Crystal  Symmetry  Theory  rms displacement of K along c at 298 K [Å]  298 K rms displacement ⟨u_⊥c²⟩^(1/2) of potassium atoms [Å]  rms displacement of Zr along c at 298 K [Å]  298 K rms displacement ⟨u_⊥c²⟩^(1/2) of zirconium atoms [Å]  rms displacement of P along c at 298 K [Å]  298 K rms displacement ⟨u_⊥c²⟩^(1/2) of phosphorus atoms [Å]
KZr2(PO4)3  R-3c  r2SCAN meta-GGA  0.091  0.239  0.062  0.069  0.075  0.073